Formula	Symmetry	System	Functional	Remark	Result
the reaction Al(CH3)(Cp)* → Al(CH3)* + (Cp)* on Al-terminated D023-ZrAl3(110)	-	-	RPBE//rev-vdW-DF2	this method puts whole depositions too far uphill	reaction energy with each species adsorbed separately -0.41 eV
isolated neutral Re–Tl diatomic system	-	lowest-lying state found, unrestricted orbitals	scalar-relativistic r2SCAN	-	⟨S^2⟩ at 0.45 Å separation 2.01; ⟨S^2⟩ at 0.5 Å separation 0.00; ⟨S^2⟩ at 0.6 Å separation 0.00; ⟨S^2⟩ at 0.7 Å separation 0.00; ⟨S^2⟩ at 0.8 Å separation 0.00; ⟨S^2⟩ at 0.9 Å separation 0.00
Si,Sn-codoped polar orthorhombic HfO$_2$ (Pca2₁) with 3.12% Si and 3.12% Sn on the cation sites	-	0 GPa, one Hf$_{30}$SiSnO$_{64}$ quasirandom supercell, spatially uniform +P to −P switching, cross-plane oxygen motion through Pbcm	r2SCAN+rVV10	-	volume per cation site (TS) 32.31 Å3; computed band-gap energy (at the transition state) 4.32 eV
amorphous Ga-Zn oxide (Ga:Zn = 5:1)	-	O atom (bonded to 2 Ga and 2 Zn; to 2 Ga and 1 Zn without the defect; 2.74 Å from the defect) at interstitial H (charge -1; as a hydroxyl; nearest metals Ga at 2.3 Å, Zn at 2.4 Å, Ga at 2.6 Å, Ga at 3.1 Å and Zn at 3.2 Å)	r2SCAN meta-GGA	not checked against measurements; a learned potential made the glass; metals trap two of the electrons; without the cell's charged background, about 0.2 eV higher per unit of positive charge; with the core hole its sign may differ	initial-state O 1s core-level shift (CLS) from the mean O binding energy in the defect-free film 0.00 eV; ΔE$_B$(O 1s, initial state) with respect to the same site in the defect-free cell 0.16 eV
P (elemental phosphorus)	Cmce, orthorhombic	black-P-type (axes a < c < b), [101] shear on the (010) plane, remaining stresses zero	r2SCAN+rVV10	-	linear-elastic shear modulus 3.6 GPa
amorphous In-Ga-Zn oxide (In:Ga:Zn = 4:1:1)	-	O atom (neighbours In at 2.01 Å (which has 5 O), In at 2.05 Å (6 O), In at 2.24 Å (5 O); 3.49 Å from the defect) at an O vacancy holding one H (charge -1; as H on metal; the missing O was bonded to 3 In; nearest metals In at 2.0 Å, In at 2.1 Å, In at 2.3 Å, In at 3.1 Å and In at 3.3 Å)	LAK ΔSCF on r2SCAN geometries	not checked against measurements; a learned potential made the glass; metals trap two of the electrons, and in HSE06 such forms are almost never as stable as charge +1; includes a lasting rearrangement of the glass; without the cell's charged background, about 0.2 eV higher per unit of positive charge	O 1s core-level shift (CLS) from the mean O binding energy in the pristine film -0.95 eV
the reaction SiH2F* → SiHF* + H* on Co/Si-terminated CoSi2(110)	-	-	r2SCAN+rVV10//rev-vdW-DF2	not checked against measurements	reaction energy with each species adsorbed separately 0.03 eV
oxidation of Si(OSiH$_3$)$_3$-H at its Si-H bond by Cl$_2$ in aqueous solution (Si native oxide cluster model)	-	oxidation by a one-step mechanism, 1 mol dm⁻³ etchant, 3 explicit water molecules added	LC-ωPBE-D3(BJ)/SMD//B3LYP-D4	this method missed its lab check	ΔG$_{RC}$ relative to isolated reactants (T = 25 °C) 40.5 kJ mol⁻¹; Gibbs energy of the transition state relative to the separated reactants (Si-O forms, H-Cl forms, Si-H breaks, Cl-Cl breaks and H transfer, 25 °C) 47.6 kJ/mol; Gibbs free energy change from the separated reactants to the product complex at 25 °C -306.4 kJ mol⁻¹
β-gallia	C2/m, monoclinic	Ge–Mg defect pair (Ge$_{\mathrm{Ga}}$–Mg$_{\mathrm{Ga}}$), charge +1, spin 1/2, on the Ga site with 4 O at a mean 1.84 Å and the Ga site with 6 O at a mean 2.00 Å, about C1 symmetry, nucleus: Ga with 4 O at 1.82 to 1.91 Å, 3.27 Å from the atom with the most spin	HSE06 hybrid DFT	the sign means little, as η is near 1	⁶⁹Ga quadrupole coupling constant 26.1 MHz; asymmetry of the EFG tensor 0.95
Ga-on-Hf substitutional defect near the amorphous HfO$_2$/amorphous InGa$_3$Zn$_2$O$_8$ heterointerface	-	a-HfO$_2$ side, 0.5 Å from interface 1, site with 6 O nearest neighbors	HSE06 hybrid DFT	one site in one model	net spin magnetic moment in charge state -1 0.00 μ_B; nearest-neighbour distance of the Ga atom (Ga–O), q = -1 1.817 Å; IAO charge on the gallium atom (q = -1) 1.10 e
near-surface B migration away from the bulk at Al-terminated θ-CuAl$_2$(001)	-	1.4 B nm⁻², initial state: lowest-energy site 2.15–5 Å deep, final state: lowest-energy site ≤ 2.15 Å deep	rev-vdW-DF2 + harmonic transition-state theory	not checked against measurements	decadic logarithm of the 200 °C rate coefficient in s⁻¹ 7.2; decadic logarithm of the 300 °C rate coefficient in s⁻¹ 8.2; decadic logarithm of the 400 °C rate coefficient in s⁻¹ 8.9
reaction HCOOH* → HCO* + OH* on Ru(10-15) precovered with 2.2 tmm per nm²	-	1.35 nm² cell, tmm: trimethylenemethane	rev-vdW-DF2	this method missed its lab check on clean surfaces' barriers; the layer has a lower arrangement that the search missed; counts from the reactant's rearranged layer; the search may have missed a lower arrangement of the layer	change in apparent activation energy relative to the clean surface, both measured from the gas phase 0.15 eV
amorphous GaZnO_x (Ga/Zn = 1/2)	-	O atom (bonded to 2 Ga and 1 Zn; 3.08 Å from the defect) at an O vacancy (charge 0; the missing O was bonded to 1 Ga and 2 Zn; nearest metals Ga at 1.5 Å, Zn at 1.5 Å, Zn at 2.1 Å, Ga at 3.2 Å and Zn at 3.4 Å)	LAK on r2SCAN geometries	such values missed their lab check; a learned potential made the glass	C_Q(¹⁷O) 5.13 MHz
an As vacancy near the interface of Al2O3 on In-terminated InAs(001)	-	2.0 Å into the InAs from interface 1, the upper cation-terminated (001) face of InAs against Al2O3, at a site bonded to 4 In	HSE06 hybrid DFT	one site in one model; a nearby site is lower; a lower state of another sort isn't counted; includes a wider rearrangement of the stack; the defect moves or rebonds away from this site; not converged with the cell's size; a charge may be bound only by the small cell; this method missed its lab check	effective correlation energy U_eff at charge state +1 1.08 eV; effective correlation energy U_eff at charge state 0 -0.08 eV
titanium-doped 4H-SiC (P6_3mc) containing 3.0×10²¹ cm⁻³ of substitutional Ti_Si (6.25% of that sublattice)	-	charge-neutral periodic doping, quasicubic site bonded to 4 carbon atoms, cell fixed to the undoped r2SCAN lattice, dopant site symmetry 3m, no spin-orbit interaction	LAK on r2SCAN geometries	not checked against measurements; another form is close in energy, and other methods may prefer it; other states lie between the host-like edges	computed minimum filled-to-empty band gap E$_{gap}$ of the doped material across the Brillouin-zone sampling points 2.948 eV
the reactant complex of the gas-phase ligand exchange SnCl2 + In(CH3)3 → Sn(CH3)Cl + In(CH3)2Cl	-	singlet	r2SCAN-D4//ωB97X-D3(BJ)	not checked against measurements	ΔH(298 K) relative to separated reactants -24.0 kJ mol⁻¹
Mg on Ga's site near the interface of Si3N4 on the polar faces of Al0.25Ga0.75N	-	3.1 Å into the Al0.25Ga0.75N from interface 1, the metal face, (0001), of Al0.25Ga0.75N against Si3N4	HSE06 hybrid DFT	one site in one model; shallow levels aren't counted	q (E$_{VBM}$ ≤ E$_F$ ≤ E$_{CBM}$, Al$_{0.25}$Ga$_{0.75}$N) -1 e
the gas-phase protolysis SiH3N(CH3)2 + CH3CH2OH → SiH2(N(CH3)2)(OCH2CH3) + H2	-	-	transition-state theory with Eckart tunneling on ωB97M-V//ωB97X-D3(BJ)	this method missed its lab check on rates	log10 per-collision reaction probability (HPL, 100 °C) -20.9; log10 per-collision reaction probability (HPL, 200 °C) -17.9; log10 per-collision reaction probability (HPL, 300 °C) -15.9; log10 per-collision reaction probability (HPL, 400 °C) -14.4
3C-carborundum	F-43m, cubic	B–C defect pair (B$_{\mathrm{Si}}$–C$_{\mathrm{Si}}$), 3C polytype, charge 0, Cs symmetry, local vibrational mode: the highest of 6, mostly of atoms other than the defect's C and B, in a phonon gap	PBEsol at r2SCAN's lattice	its lab check passed, but had no case like this	mode frequency (harmonic) 707 cm-1
Sn at the Σ7 (321)[-111] symmetric tilt grain boundary in bcc Mo	-	substituting for Mo, 2.69 solute atoms per nm²	r2SCAN + Landauer transport	this method missed its lab check on pure metals' clean boundaries; may not be converged	RA_doped − RA_clean 0.173 fΩ m²; RA 0.940 fΩ m²; R̄ 52.8 %; area-normalized Landauer conductance 0.5620 ×10¹⁵ S/m²
ordered Mg$_{0.125}$Zn$_{0.875}$Se	F-43m, cubic	interstitial Ti (Ti$_{\mathrm{i}}$), chemically ordered alloy	HSE06 hybrid DFT	a lower state may be missing; a further charge may be stable; this method missed its lab check	lowest charge state that is stable 0.00 e
gaseous C19H46N3SbSi3 (SMILES CC(C)(C)[N]1[Sb]2[N](C(C)(C)C)[Si](C)(C)C([Si]1(C)C)[Si](C)(C)[N]2C(C)(C)C)	-	from the crystal, s.g. P21/c, 4 f.u./primitive cell	rev-vdW-DF2	-	molecular dipole moment 1.44 D; average Sb–N bond length 2.092 Å; average Si–N bond length 1.750 Å; average Si–C bond length 1.892 Å
TaN (tantalum(III) nitride)	P-62m, hexagonal	bound C–vacancy pair, with the vacancy on the Ta site,, the lowest of the inequivalent Ta sites, C next to 1 N, host N displaced off the lattice sites, including the vacancy's formation, C taken from diamond, removed Ta referred to the pure element	RPBE on rescaled r2SCAN geometries	not checked against measurements; a site further from the vacancy may bind it more	energy of solution ΔE$_{sol}$ (ZPE not included) 5.16 eV
Pt$_2$Al$_3$	P-3m1, trigonal	freestanding 1.48-nm-thick (01-12)-oriented thin film, 21-atomic-layer film with current flowing along [2-1-10] at 300 K	PBEsol on rescaled r2SCAN geometries	not checked against measurements	ballistic conductance per width G/W at -0.2 eV relative to the Fermi level 9.88 G₀/nm; ballistic conductance per width G/W at -0.1 eV relative to the Fermi level 10.5 G₀/nm; ballistic conductance per width G/W at +0.1 eV relative to the Fermi level 7.84 G₀/nm; ballistic conductance per width G/W at +0.2 eV relative to the Fermi level 7.43 G₀/nm